Relaxed structures from a DFT study of MoCl5 adsorbed on bare β-Si3N4(0001)

They can include metastable forms and reference structures, such as a clean host or a free molecule. Learned potentials proposed many of the starting structures, and made any amorphous part.

A slab (Cl5H18MoN60Si45, net moment 1 μB), relaxed in r2SCAN+rVV10 with the first 60 atoms held:
129
Lattice="13.1581 0 0 -6.5791 11.3953 0 0 0 28" pbc="T T F"
H 10.907 0.976 5
H 6.859 1.361 5
H 1.971 1.461 5
H 4.328 4.775 5
H 0.28 5.159 5
H 8.55 5.26 5
H -2.251 8.573 5
H 6.859 8.957 5
H 1.971 9.058 5
H 4.546 1.866 5.36
H -0.657 2.727 5.36
H 9.268 3.005 5.359
H -2.033 5.664 5.36
H 5.922 6.525 5.36
H 2.689 6.803 5.359
H 4.546 9.463 5.36
H -0.657 10.323 5.36
H -3.89 10.602 5.359
N 8.772 0 6.197
Si 10.487 0.212 6.197
Si 7.731 1.379 6.197
Si 1.52 2.207 6.197
N -0.203 2.392 6.197
N 4.609 2.426 6.197
N 8.752 2.779 6.197
N 2.193 3.798 6.197
Si 3.908 4.011 6.197
Si 1.152 5.177 6.197
Si 8.099 6.006 6.197
N -1.97 6.225 6.197
N 6.376 6.191 6.197
N 2.173 6.577 6.197
N -4.386 7.597 6.197
Si -2.672 7.809 6.197
Si 7.731 8.975 6.197
Si 1.52 9.804 6.197
N -0.203 9.989 6.197
N 4.609 10.023 6.197
N -4.406 10.375 6.197
N 4.386 0 7.649
N 10.985 1.02 7.649
N 1.97 1.372 7.649
N 6.782 1.406 7.649
Si 5.059 1.591 7.649
Si -1.152 2.42 7.649
Si 9.251 3.586 7.649
N -2.193 3.799 7.649
N 4.406 4.818 7.649
N 0.203 5.205 7.649
N 8.549 5.171 7.649
Si -1.52 5.389 7.649
Si 5.427 6.218 7.649
Si 2.672 7.384 7.649
N 4.386 7.597 7.649
N -2.173 8.617 7.649
N 1.97 8.969 7.649
N 6.782 9.003 7.649
Si 5.059 9.188 7.649
Si -1.152 10.017 7.649
Si -3.908 11.183 7.649
Si 10.502 0.188 9.094
Si 7.741 1.401 9.109
Si 1.49 2.213 9.068
N -0.226 2.381 9.102
N 4.653 2.418 9.111
N 8.736 2.816 9.102
N 2.197 3.801 9.127
Si 3.929 3.984 9.073
Si 1.169 5.207 9.071
Si 8.067 6.003 9.071
N -1.925 6.218 9.111
N 6.347 6.154 9.111
N 2.167 6.614 9.11
N -4.385 7.593 9.111
Si -2.657 7.782 9.068
Si 7.745 8.998 9.069
Si 1.492 9.797 9.105
N -0.23 9.962 9.097
N 4.648 10.013 9.108
N -4.427 10.416 9.108
N 2.192 11.392 9.151
N 10.93 1.049 10.541
N 2.009 1.433 10.538
N 4.334 4.83 10.545
N 0.23 5.137 10.542
N 8.602 5.235 10.542
N -2.263 8.638 10.534
N 6.816 8.912 10.536
N 4.366 0.004 10.571
N 6.807 1.333 10.589
Si 5.073 1.575 10.63
Si -1.17 2.431 10.609
Si 9.241 3.591 10.618
N -2.201 3.812 10.595
Si -1.504 5.39 10.634
Si 5.414 6.21 10.635
Si 2.685 7.401 10.628
N 4.396 7.598 10.593
N 2.002 9.006 10.58
Si 5.075 9.189 10.633
Si -1.173 10.024 10.597
Si -3.922 11.204 10.626
Si 1.351 2.36 11.789
Si 3.864 3.788 11.794
Si 1.368 5.247 11.79
Si 7.919 6.151 11.795
Si -2.709 7.592 11.79
Si -5.221 9.063 11.794
Si 10.591 0.103 11.924
Si 7.799 1.45 12.005
N -0.23 2.437 12.006
N 4.59 2.385 12.021
N 8.681 2.825 11.98
N -1.932 6.213 12.035
N 6.338 6.172 12.038
N 2.225 6.574 12.02
Si 1.365 9.812 11.959
N -0.249 9.973 11.963
N 4.721 10.046 12.008
N -4.409 10.423 12.032
N 2.193 3.796 12.27
N -4.387 7.602 12.256
N 2.251 11.359 12.31
Cl 10.91 1.297 13.724
Cl 6.82 1.181 13.858
Cl 1.789 8.945 13.882
Mo 2.543 11.256 14.499
Cl 4.14 10.046 15.566
Cl 8.833 1.224 16.288

A slab (Cl5H18MoN60Si45, net moment 1 μB), relaxed in r2SCAN+rVV10 with the first 60 atoms held:
129
Lattice="13.1581 0 0 -6.5791 11.3953 0 0 0 28" pbc="T T F"
H 10.907 0.976 5
H 6.859 1.361 5
H 1.971 1.461 5
H 4.328 4.775 5
H 0.28 5.159 5
H 8.55 5.26 5
H -2.251 8.573 5
H 6.859 8.957 5
H 1.971 9.058 5
H 4.546 1.866 5.36
H -0.657 2.727 5.36
H 9.268 3.005 5.359
H -2.033 5.664 5.36
H 5.922 6.525 5.36
H 2.689 6.803 5.359
H 4.546 9.463 5.36
H -0.657 10.323 5.36
H -3.89 10.602 5.359
N 8.772 0 6.197
Si 10.487 0.212 6.197
Si 7.731 1.379 6.197
Si 1.52 2.207 6.197
N -0.203 2.392 6.197
N 4.609 2.426 6.197
N 8.752 2.779 6.197
N 2.193 3.798 6.197
Si 3.908 4.011 6.197
Si 1.152 5.177 6.197
Si 8.099 6.006 6.197
N -1.97 6.225 6.197
N 6.376 6.191 6.197
N 2.173 6.577 6.197
N -4.386 7.597 6.197
Si -2.672 7.809 6.197
Si 7.731 8.975 6.197
Si 1.52 9.804 6.197
N -0.203 9.989 6.197
N 4.609 10.023 6.197
N -4.406 10.375 6.197
N 4.386 0 7.649
N 10.985 1.02 7.649
N 1.97 1.372 7.649
N 6.782 1.406 7.649
Si 5.059 1.591 7.649
Si -1.152 2.42 7.649
Si 9.251 3.586 7.649
N -2.193 3.799 7.649
N 4.406 4.818 7.649
N 0.203 5.205 7.649
N 8.549 5.171 7.649
Si -1.52 5.389 7.649
Si 5.427 6.218 7.649
Si 2.672 7.384 7.649
N 4.386 7.597 7.649
N -2.173 8.617 7.649
N 1.97 8.969 7.649
N 6.782 9.003 7.649
Si 5.059 9.188 7.649
Si -1.152 10.017 7.649
Si -3.908 11.183 7.649
Si 10.503 0.176 9.068
Si 7.762 1.404 9.089
Si 1.466 2.201 9.114
N -0.241 2.372 9.094
N 4.617 2.41 9.089
N 8.741 2.817 9.094
N 2.195 3.792 9.13
Si 3.911 3.993 9.081
Si 1.17 5.208 9.072
Si 8.061 6.009 9.071
N -1.932 6.208 9.099
N 6.333 6.157 9.124
N 2.173 6.62 9.116
N -4.384 7.603 9.121
Si -2.644 7.767 9.099
Si 7.748 8.994 9.079
Si 1.513 9.791 9.127
N -0.213 9.979 9.076
N 4.661 10 9.122
N -4.4 10.405 9.099
N 2.197 11.383 9.109
N 10.9 1.039 10.515
N 6.822 1.424 10.549
Si 5.129 1.603 10.531
N 10.937 3.804 10.528
N 0.218 5.106 10.518
N 8.603 5.239 10.523
Si -1.156 9.963 10.505
N 4.389 0 10.607
N 1.894 1.388 10.603
Si -1.2 2.418 10.587
Si 9.224 3.608 10.611
N 4.395 4.701 10.614
Si -1.508 5.377 10.616
N 4.391 7.595 10.611
N -2.163 8.573 10.568
N 6.888 9.029 10.608
Si -3.95 11.24 10.56
Si 5.401 6.179 10.675
Si 2.65 7.42 10.668
N 1.861 9.008 10.655
Si 5.107 9.185 10.671
Si 3.772 3.653 11.817
Si 1.358 5.185 11.773
Si 7.95 6.164 11.783
Si -5.065 9.037 11.816
Si 3.836 11.387 11.766
N -0.332 10.28 11.95
Si 7.846 1.498 11.974
N 4.469 2.168 12.005
N -0.345 2.424 11.996
N 8.724 2.877 12.009
N -1.89 6.159 12.019
N 6.37 6.188 12.039
N 2.242 6.491 11.992
Si -2.542 7.645 12.018
N 4.665 10.04 12.028
N -4.097 10.355 12.013
Si 1.269 2.171 12.074
Si 1.349 9.896 12.103
N 8.774 0.041 12.156
N 2.133 3.728 12.237
N -4.324 7.567 12.234
Mo -1.952 11.29 12.859
Cl 6.622 1.297 13.71
Cl -2.019 8.757 13.732
Cl 1.726 1.213 13.811
Cl 1.7 8.933 13.843
Cl 4.289 0.059 15.151

A slab (H18N60Si45), relaxed in r2SCAN+rVV10 with the first 60 atoms held:
123
Lattice="13.1581 0 0 -6.5791 11.3953 0 0 0 24" pbc="T T F"
H 10.907 0.976 5
H 6.859 1.361 5
H 1.971 1.461 5
H 4.328 4.775 5
H 0.28 5.159 5
H 8.55 5.26 5
H -2.251 8.573 5
H 6.859 8.957 5
H 1.971 9.058 5
H 4.546 1.866 5.36
H -0.657 2.727 5.36
H 9.268 3.005 5.359
H -2.033 5.664 5.36
H 5.922 6.525 5.36
H 2.689 6.803 5.359
H 4.546 9.463 5.36
H -0.657 10.323 5.36
H -3.89 10.602 5.359
N 8.772 0 6.197
Si 10.487 0.212 6.197
Si 7.731 1.379 6.197
Si 1.52 2.207 6.197
N -0.203 2.392 6.197
N 4.609 2.426 6.197
N 8.752 2.779 6.197
N 2.193 3.798 6.197
Si 3.908 4.011 6.197
Si 1.152 5.177 6.197
Si 8.099 6.006 6.197
N -1.97 6.225 6.197
N 6.376 6.191 6.197
N 2.173 6.577 6.197
N -4.386 7.597 6.197
Si -2.672 7.809 6.197
Si 7.731 8.975 6.197
Si 1.52 9.804 6.197
N -0.203 9.989 6.197
N 4.609 10.023 6.197
N -4.406 10.375 6.197
N 4.386 0 7.649
N 10.985 1.02 7.649
N 1.97 1.372 7.649
N 6.782 1.406 7.649
Si 5.059 1.591 7.649
Si -1.152 2.42 7.649
Si 9.251 3.586 7.649
N -2.193 3.799 7.649
N 4.406 4.818 7.649
N 0.203 5.205 7.649
N 8.549 5.171 7.649
Si -1.52 5.389 7.649
Si 5.427 6.218 7.649
Si 2.672 7.384 7.649
N 4.386 7.597 7.649
N -2.173 8.617 7.649
N 1.97 8.969 7.649
N 6.782 9.003 7.649
Si 5.059 9.188 7.649
Si -1.152 10.017 7.649
Si -3.908 11.183 7.649
Si 7.776 1.339 9.031
N 2.135 3.82 9.034
Si 3.839 3.97 9.018
Si 10.532 0.188 9.084
Si 1.491 2.23 9.051
N -0.233 2.347 9.109
N 4.62 2.432 9.082
N 8.796 2.744 9.095
Si 1.152 5.239 9.087
Si 8.07 6.033 9.103
N -1.921 6.194 9.134
N 6.345 6.177 9.137
N 2.149 6.662 9.133
N -4.373 7.593 9.135
Si -2.634 7.787 9.11
Si 7.736 9 9.115
Si 1.48 9.786 9.081
N -0.238 9.953 9.119
N 4.681 10.018 9.132
N -4.442 10.43 9.112
N 2.229 11.362 9.118
N 6.776 1.274 10.407
N 4.178 4.877 10.389
N 2.156 1.538 10.483
Si 9.339 3.579 10.519
N 8.437 5.085 10.516
Si 5.304 6.158 10.55
N 4.357 0.005 10.595
N 10.895 1.112 10.564
Si 5.051 1.567 10.557
N 0.293 5.137 10.599
N -2.254 8.617 10.581
N 6.833 8.923 10.614
N 2.006 9.066 10.583
Si -1.212 10 10.647
Si -3.951 11.257 10.626
Si -1.073 2.432 10.66
N -2.157 3.799 10.675
Si -1.454 5.433 10.706
Si 2.662 7.436 10.683
N 4.414 7.608 10.674
Si 5.117 9.203 10.672
Si 7.375 4.546 11.703
Si 10.389 0.063 11.787
Si 7.582 1.51 11.841
Si 1.545 2.439 11.779
Si 4.364 4.002 11.846
Si 1.538 5.218 11.803
Si 1.338 10.06 11.791
Si -2.862 7.575 11.877
Si -5.125 9.151 11.874
N -0.055 2.462 11.993
N 5.075 2.509 11.966
N 8.252 3.076 11.962
N 5.902 5.238 12.024
N -1.963 6.242 12.045
N 4.515 10.043 12.019
N -0.241 10.151 12.037
N -4.612 10.675 12.023
N 2.206 6.649 12.081
N 8.7 0.202 12.23
N 2.495 3.821 12.25
N -4.368 7.824 12.472
